Computed values

PBEsol on r²SCAN+rVV10 geometries run on parallel-plate capacitor of wurtzite-type AlN(0001) with both Cr(001) plates grounded, 8 cation planes thick, bcc Cr strained to fit the film, abrupt single-domain model (remark: the same calculation in HSE06 missed its lab check; sensitive to spin) finished: electron barrier (interface that the polarization points away from) = 1.92 eV, electron barrier (interface that the polarization points toward) = 1.94 eV, hole barrier (interface that the polarization points away from) = 2.30 eV, hole barrier (interface that the polarization points toward) = 2.29 eV
PBEsol on r²SCAN geometries run on HfC (No. 225), W diffusion via vacancies, on Hf's site, paired with a vacancy of Hf (remark: the same calculation in r2SCAN missed its lab check; a lower path may be missing) finished: activation energy of diffusion at a fixed vacancy concentration = 5.52 eV
r²SCAN+rVV10 run on Ir(111) surface, no adsorbates or surface termination groups, reaction CCTBA → CO* + C11H10Co2O5* (dissociative adsorption), 1.02 nm² cell (remark: the saddle may be that of another motion) finished: zero-point correction to the activation barrier (from the adsorbed state) = -0.03 eV, zero-point correction to the transition-state energy (relative to the separated reactants) = -0.04 eV
HSE06 run on ZnO, Mn_Zn, charge 0, spin 5/2, about C3v symmetry, nucleus: Zn with 4 O at 1.97 to 1.98 Å, 3.22 Å from the atom with the most spin, mean of 3 alike (remark: the isotropic part lacks core polarization) finished: isotropic ⁶⁷Zn hyperfine coupling a = 0.42 MHz, axial ⁶⁷Zn hyperfine coupling b (A∥ = a + 2b) = 0.13 MHz
rev-vdW-DF2 run on reaction MeCpH* → (MeCp)* + H* on Al-terminated D023-ZrAl3(110), MeCpH: 1-methylcyclopentadiene finished: C-H distance in the transition state (breaking bond) = 1.44 Å, magnitude of the transition state's imaginary frequency (rigid slab) = 1078 cm-1, net Bader charge on the adsorbate in the transition state = -0.61 e, zero-point correction to the forward barrier = -0.19 eV
r²SCAN+rVV10 with PBEsol's Born charges and ε∞ run on perovskite BaTiO₃ with 1 Al and 1 Nb both substituting for Ti per 8 formula units, lowest arrangement found, stress-free, space group Cm, pseudocubic axes a ≤ b ≤ c, single domain at 0 K and fixed strain (remark: this method missed its lab check; seems to include a switch that may be irreversible; the cell is polar, so this may be a frozen ferroelectric's response) finished: permittivity between fields of ±1 MV/cm (along b) = 121, polarization induced by 1 MV/cm (along b, in the stiffer sense) = 5.60 μC/cm², energy density stored at 1 MV/cm (along b, in the stiffer sense) = 2.62 J/cm³, polarization induced by 1 MV/cm (along b, in the softer sense) = 15.60 μC/cm², energy density stored at 1 MV/cm (along b, in the softer sense) = 6.17 J/cm³
ωB97M-V/SMD//B3LYP-D4 run on the aqueous cleavage of the Si-N bond of Si(OH)3-NHSiH3 (a cluster model of silicon nitride) by water, 4 further explicit waters, in pure water, associative path (remark: this method missed its lab check) finished: Gibbs energy of the product complex relative to the separated reactants (25 °C) = -15.8 kJ/mol
ωB97M-V//r²SCAN+rVV10 with a CCSD(T) cluster correction run on β-Si₃N₄(0001) with surface densities of 6.0 NH₂/nm² and 6.0 NH/nm², etch step (*N)2(*NH)Si(NH2) + HF(g) + MeOH(g) → (*N)2(*NH)SiF + CH3OH(g) + NH3(g) (HF replacing NH2, with MeOH as the proton's relay), 1.50 nm² cell (remark: r2SCAN+rVV10 missed its lab check on barriers) finished: transition-state energy (relative to the separated reactants) = -0.19 eV, reverse barrier (from the adsorbed products) = 1.58 eV
PBEsol run on Cu (Fm-3m), randomly placed Nb atoms on Cu sites, 5.8 per 100 lattice sites finished: density of states at the Fermi level = 0.41 states/(eV atom)
ωB97X-D3(BJ) run on gaseous GeCl3(hfac)⁻, doublet, anion of: trichloro(hexafluoroacetylacetonato)germane finished: smallest Cl-Ge-O angle = 85 degrees, largest Cl-Ge-O angle = 176 degrees, O-Ge-O angle = 91 degrees
RPBE run on Cu diffusion along the Σ13 (510)[001] symmetric tilt grain boundary in fcc Al (remark: the same calculation in r2SCAN missed its lab check) finished: activation energy including any defect formation (along [001]) = 0.37 eV
r²SCAN-D4//ωB97X-D3(BJ) run on gaseous CdO, name: cadmium monoxide (remark: not checked against measurements; the neutral has a lower form; this method's vertical and adiabatic electronic energies are in an impossible order, so at least one is poor) finished: adiabatic electron affinity = 2.16 eV